DFT results

## Ni2InSb in Pmn21
GGA-PBE results
density of states within about 0.2 eV of the Fermi level: 0.382 states/eV per atom

## TiSi in Cmmm, under uniaxial strain of -2% in the [100] direction
GGA-PBE results
density of states within about 0.2 eV of the Fermi level: 0.589 states/eV per atom
energy relative to the unstrained cell: 2.111 meV/atom
uniaxial stress, positive in tension: -2.458 GPa

## ZrWSi in P-62m
GGA-PBEsol results
density of states within about 0.2 eV of the Fermi level: 0.963 states/eV per atom

## NbCoAl2 in P4/mmm, +2.25% shear strain between [110] and [001]
GGA-PBEsol results
density of states within about 0.2 eV of the Fermi level: 0.780 states/eV per atom
mean Fermi velocity: 3.458 10⁵ m/s
spin polarisation near the Fermi level: -18.64 %
largest spin moment on one atom: 0.417 μB
energy relative to the unstrained cell: 2.787 meV/atom
shear stress: 2.807 GPa

## Sr<sub>2</sub>ZrRuO<sub>6</sub> in C2/m
GGA-PBE results
density of states within about 0.2 eV of the Fermi level: 0.273 states/eV per atom
spin polarisation near the Fermi level: -98.95 %
largest spin moment on one atom: 1.409 μB

## ordered Si<sub>0.5</sub>Ge<sub>0.5</sub> in I-4m2
SCAN results
density of states within about 0.2 eV of the Fermi level: 0.344 states/eV per atom
mean Fermi velocity: 13.89 10⁵ m/s

## ordered Hf<sub>0.5</sub>Zr<sub>0.5</sub> in Cmmm, external pressure of 1.5 GPa
RPBE results
density of states within about 0.2 eV of the Fermi level: 1.649 states/eV per atom
mean Fermi velocity: 3.492 10⁵ m/s

## Tc<sub>2</sub>N in P6<sub>3</sub>/mmc
rVV10 results
density of states within about 0.2 eV of the Fermi level: 0.536 states/eV per atom

## ZrMoN2 in R-3m, at 10 GPa
r²SCAN results
density of states within about 0.2 eV of the Fermi level: 0.479 states/eV per atom
mean Fermi velocity: 5.106 10⁵ m/s

## Mg<sub>4</sub>VN<sub>4</sub> in P-43m
DFT-LDA results
density of states within about 0.2 eV of the Fermi level: 0.368 states/eV per atom
spin polarisation near the Fermi level: 93.46 %
largest spin moment on one atom: 0.897 μB

## AuSn8Sb in C222
revTPSS results
density of states within about 0.2 eV of the Fermi level: 0.486 states/eV per atom

## LuCo3B2 in P6/mmm, on the lattice of LuOs3B2
PW91 results
density of states within about 0.2 eV of the Fermi level: 0.551 states/eV per atom
spin polarisation near the Fermi level: -2.31 %
largest spin moment on one atom: 0.239 μB